DFT results

Calculations on the reactant complex of the gas-phase protolysis RhCl3 + CH3CH2OH → Rh(CH3CH2O)Cl2 + HCl (singlet) with ωB97X-D3(BJ) yield a Hirshfeld partial charge summed over the first reactant's atoms of -0.20 e.